Simulation summary

r2SCAN-L run on Ca2PdNiZn (space group Imm2, No. 44) finished: mean density of states in a window of roughly ±0.2 eV centred on EF = 0.469 states/eV per atom
r2SCAN run on Ti2WNi (space group Fm-3m, No. 225) finished: mean density of states in a window of roughly ±0.2 eV centred on EF = 0.442 states/eV per atom, mean Fermi velocity ⟨vF⟩ = 3.217 10⁵ m/s, intraband plasma frequency ωp (isotropic average) = 3.280 eV, ρ × λ (directional average) = 18.10 10⁻¹⁶ Ω m²
vdW-DF3-opt2 run on Nb3W2 (space group R-3m, No. 166) finished: mean density of states in a window of roughly ±0.2 eV centred on EF = 0.750 states/eV per atom
LDA run on TaRu (space group P4/nmm, No. 129), keeping the VRu lattice finished: mean density of states in a window of roughly ±0.2 eV centred on EF = 0.651 states/eV per atom, mean Fermi velocity ⟨vF⟩ = 4.428 10⁵ m/s
LDA+SOC run on ordered SnSi1.5Ge0.5C2 (space group P3m1, No. 156), +1% strain along the [11-20] axis, no transverse cell relaxation finished: mean density of states in a window of roughly ±0.2 eV centred on EF = 0.103 states/eV per atom
HSE06 run on Nb4Ag3 (space group P6/mmm, No. 191) finished: mean density of states in a window of roughly ±0.2 eV centred on EF = 0.756 states/eV per atom
PBEsol run on WC-type NbN (space group P-6m2, No. 187), shear strain of +3% between the [11-20] and [1-100] directions finished: mean density of states in a window of roughly ±0.2 eV centred on EF = 0.116 states/eV per atom, ρ × λ (directional average) = 58.76 10⁻¹⁶ Ω m², strain energy = 5.658 meV per atom, stress in shear = 5.717 GPa
r2SCAN run on Ag2Au (space group Immm, No. 71) finished: mean density of states in a window of roughly ±0.2 eV centred on EF = 0.258 states/eV per atom, mean Fermi velocity ⟨vF⟩ = 11.94 10⁵ m/s, intraband plasma frequency ωp (isotropic average) = 8.262 eV, ρ × λ (directional average) = 9.893 10⁻¹⁶ Ω m²
LDA run on NbRe4 (space group I4/mmm) finished: mean density of states in a window of roughly ±0.2 eV centred on EF = 0.914 states/eV per atom
r2SCAN run on W2NiAl3 (space group R-3m), -3% uniaxial strain along [0001] finished: mean density of states in a window of roughly ±0.2 eV centred on EF = 0.373 states/eV per atom, strain energy = 17.62 meV per atom, uniaxial stress (+ tensile, − compressive) = -14.03 GPa
r2SCAN+rVV10 run on CaIr2BP (space group I4mm, No. 107) finished: mean density of states in a window of roughly ±0.2 eV centred on EF = 0.238 states/eV per atom
LDA run on Ca2IrZnC (space group P4/mmm, No. 123) finished: mean density of states in a window of roughly ±0.2 eV centred on EF = 0.454 states/eV per atom
PBEsol run on CaGe (space group Cmcm) finished: mean density of states in a window of roughly ±0.2 eV centred on EF = 0.456 states/eV per atom, mean Fermi velocity ⟨vF⟩ = 4.168 10⁵ m/s
r2SCAN run on RuPtO4 (space group Cmmm), +2.4% biaxial strain in the (001) plane, other dimensions held finished: mean density of states in a window of roughly ±0.2 eV centred on EF = 0.616 states/eV per atom, strain energy = 20.19 meV per atom, average in-plane stress (σxx + σyy)/2 (tensile > 0) = 11.85 GPa
LDA (VWN) run on Hf4N (space group Pm-3m, No. 221) finished: mean density of states in a window of roughly ±0.2 eV centred on EF = 0.835 states/eV per atom
HSE06 run on LaTi2In3 (space group P4/mmm), on the lattice of LaSc2In3 finished: mean density of states in a window of roughly ±0.2 eV centred on EF = 0.565 states/eV per atom, spin polarization near the Fermi level = -7.48 %, largest atomic spin magnetic moment = 1.546 μ_B
HSE06 run on AuGaSn (space group F-43m, No. 216), keeping the NiGaSn lattice finished: mean density of states in a window of roughly ±0.2 eV centred on EF = 0.198 states/eV per atom, mean Fermi velocity ⟨vF⟩ = 12.90 10⁵ m/s
HSE06 run on ordered Cd0.5Zn0.5Ga3 (space group P4/mmm, No. 123) finished: mean density of states in a window of roughly ±0.2 eV centred on EF = 0.333 states/eV per atom
rSCAN run on HfZr2NbN4 (space group Pmmm, No. 47) finished: mean density of states in a window of roughly ±0.2 eV centred on EF = 0.326 states/eV per atom
BEEF-vdW run on Zr4C3N (space group Pm-3m) finished: mean density of states in a window of roughly ±0.2 eV centred on EF = 0.208 states/eV per atom
LDA+SOC run on CaLaS2 (space group P4/mmm, No. 123) finished: mean density of states in a window of roughly ±0.2 eV centred on EF = 0.325 states/eV per atom, mean Fermi velocity ⟨vF⟩ = 7.062 10⁵ m/s
LAK run on Hf2AgCu (space group P4/mmm, No. 123) finished: mean density of states in a window of roughly ±0.2 eV centred on EF = 0.993 states/eV per atom, mean Fermi velocity ⟨vF⟩ = 4.197 10⁵ m/s
HSE06 run on VGe (space group Cm, No. 8), under an applied pressure of 3 GPa finished: mean density of states in a window of roughly ±0.2 eV centred on EF = 0.382 states/eV per atom
PBEsol run on V2Mn3 (space group I4/mmm, No. 139), keeping the V2Ru3 lattice (remark: doubtful) finished: mean density of states in a window of roughly ±0.2 eV centred on EF = 0.885 states/eV per atom, spin polarization near the Fermi level = 26.65 %, largest atomic spin magnetic moment = 1.585 μ_B
r2SCAN run on ScZnGa2 (space group R-3m) finished: mean density of states in a window of roughly ±0.2 eV centred on EF = 0.326 states/eV per atom, mean Fermi velocity ⟨vF⟩ = 6.220 10⁵ m/s, intraband plasma frequency ωp (isotropic average) = 4.580 eV, ħω_p,ab = 4.459 eV, Drude plasma energy ħω_p along the c axis = 4.814 eV, ρ × λ (directional average) = 16.74 10⁻¹⁶ Ω m²
r2SCAN run on ScPdAg (space group I4mm, No. 107), keeping the ScAuAg lattice finished: mean density of states in a window of roughly ±0.2 eV centred on EF = 0.576 states/eV per atom, mean Fermi velocity ⟨vF⟩ = 4.412 10⁵ m/s, intraband plasma frequency ωp (isotropic average) = 4.457 eV, ħω_p,ab = 4.283 eV, Drude plasma energy ħω_p along the c axis = 4.785 eV, ρ × λ (directional average) = 12.86 10⁻¹⁶ Ω m²
mBEEF run on NbNi5 (space group Cmmm, No. 65) (remark: doubtful: the average over energy may be far from the value at the Fermi level itself, and can even change the other way) finished: mean density of states in a window of roughly ±0.2 eV centred on EF = 0.854 states/eV per atom
r2SCAN run on CuSc2ZrO (space group P4/mmm, No. 123) finished: mean density of states in a window of roughly ±0.2 eV centred on EF = 0.477 states/eV per atom, intraband plasma frequency ωp (isotropic average) = 3.270 eV, ħω_p,ab = 2.646 eV, Drude plasma energy ħω_p along the c axis = 4.252 eV, ρ × λ (directional average) = 18.34 10⁻¹⁶ Ω m², in-plane ρλ product = 26.04 10⁻¹⁶ Ω m²
HSE06 run on Ag3Sc2Au2Zn (space group P-4m2, No. 115) finished: mean density of states in a window of roughly ±0.2 eV centred on EF = 0.328 states/eV per atom
HSE06 run on Ru2PtNi (space group Cmmm, No. 65), (100) biaxial strain, ε = +1.6% finished: mean density of states in a window of roughly ±0.2 eV centred on EF = 0.929 states/eV per atom, mean Fermi velocity ⟨vF⟩ = 5.264 10⁵ m/s, strain energy = 10.02 meV per atom, average in-plane stress (σxx + σyy)/2 (tensile > 0) = 6.976 GPa
PBEsol run on Co2N (space group Pnnm, No. 58), shear strain of +1.8% between the [001] and [100] directions finished: mean density of states in a window of roughly ±0.2 eV centred on EF = 0.876 states/eV per atom, strain energy = 1.040 meV per atom, stress in shear = 2.107 GPa
vdW-DF3-opt2 run on Nb3W (space group Pm-3n, No. 223), shear strain of +2.25% between the [001] and [110] directions finished: mean density of states in a window of roughly ±0.2 eV centred on EF = 1.216 states/eV per atom, strain energy = 0.008 meV per atom, stress in shear = 0.105 GPa